{"compound": "ordered Hf0.5Zr0.5O2", "space_group": "Pc", "system": "substitutional Si on the Hf site, μ_tot(q = 0) = 0 μB, μ_tot(q = -1) = 1 μB, q = -1 in a metastable atomic configuration", "method": "DD-r²SCAN", "remark": "it has rearranged away from the named sites; from an extrapolated curve; such barriers missed their lab check, and real ones can be far lower", "classical capture barrier from the configuration-coordinate curves (electron capture at charge 0) [eV]": 0.02, "Marcus capture barrier (electron capture at charge 0) [eV]": 0.03}
{"compound": "Ta2AlC", "space_group": "P63/mmc", "system": "boron trapped by the tantalum vacancy", "method": "PBEsol on rescaled r²SCAN geometries", "remark": "not checked against measurements; the lowest interstitial has a host atom off its site, which may take a high barrier to reach; in the undisturbed crystal it would dissolve less, bind to vacancies more strongly and perhaps move faster; a site further from the vacancy may bind it more", "log10 of the vacancies per host atom needed to trap half of the B (100 °C)": -9.3, "log10 of the vacancies per host atom needed to trap half of the B (400 °C)": -5.7, "log10 of the vacancies per host atom needed to trap half of the B (800 °C)": -4.1}
{"compound": "bixbyite dysprosium(III) oxide", "system": "substitutional Rh on the Dy site, 8a site, CN = 6 (O), d_avg = 2.28 Å", "method": "DD-RSH-CAM", "remark": "less sure for a partly filled d or f shell; the carriers may be the host's own; a charge may not be stable; the host's gap may be too wide", "transition level above valence band (+4/+2) [eV]": 0.80, "transition level below conduction band (+4/+2) [eV]": 5.92}
{"compound": "RuAl (ruthenium monoaluminide)", "space_group": "Pm-3m", "system": "substitutional Hf on the Ru site, element-rich limits at μ_i = μ_i(pure element) or where a vacancy formation energy reaches zero, other compounds neglected", "method": "PBEsol on r²SCAN geometries", "remark": "not checked against measurements", "solution energy (Ru-rich, Hf from bulk Hf) [eV]": 0.39, "solution energy (Al-rich, Hf from bulk Hf) [eV]": -0.86}
{"compound": "hydroxylated wurtzite ZnO(0001), with 5.6 bridging OH per nm²", "system": "surface Zn atom (bonded to 4 O; 1.4 Å below the adsorbate-free surface's top heavy atom) beside the adsorbed product of the step OH* + NH3 → NH2* + H2O, coverage 0.92 per nm²", "method": "HSE06 ΔSCF on r²SCAN+rVV10 geometries", "remark": "the slab has an unscreened polarization field; the slab's own field lowers the top's lines by roughly 0.2 eV against the substrate's; the product may have lower forms", "core-level Zn 2p3/2 binding-energy shift (relative to the substrate's own line) [eV]": 0.78}
{"compound": "amorphous In-Ga oxide (In:Ga = 3:1)", "system": "Ga atom (bonded to 5 O; 3.91 Å from the defect) at an O vacancy holding one H (charge +1; as H on metal; the missing O was bonded to 4 In; nearest metals In at 1.9 Å, In at 2.3 Å, In at 2.6 Å, In at 2.8 Å and In at 3.3 Å)", "method": "HSE06 on r²SCAN geometries", "remark": "such values missed their lab check; a learned potential made the glass", "quadrupole coupling C_Q of ⁷¹Ga [MHz]": 23.1}
{"compound": "phosphosilicate glass with one P to eight Si (modelled as Si32P4O74)", "system": "reaction Si-O + CH3OH → Si-OCH3 + H-O of one molecule with one Si-O bond, at one 1.62 Å bond picked as typical, with the attacked Si bonded to 4 O, and the leaving O to 2 Si at an angle of 131° to the bond", "method": "r²SCAN+rVV10", "remark": "this method missed its lab check on reaction energies; the glass is a bond-switching model", "free energy of reaction (each gas at 1 bar, 25 °C) [eV]": 1.17, "free energy of reaction (each gas at 1 bar, 400 °C) [eV]": 1.88, "free energy of reaction (each gas at 1 bar, 900 °C) [eV]": 2.79}
{"compound": "NiSi2(111)/TiN(111) coincidence interface with Si and N terminations respectively, S on a Si site", "system": "one solute atom per 0.88 nm², with TiN strained -2.8% and -2.8% to fit a 7:12 surface-cell match at 10.9° rotation", "method": "DFT-PBEsol", "remark": "not checked against measurements; an idealized interface, with no sites tried inside the TiN", "segregation energy from a substitutional site in bulk NiSi2 (negative if bound) (most stable site) [eV]": -1.10}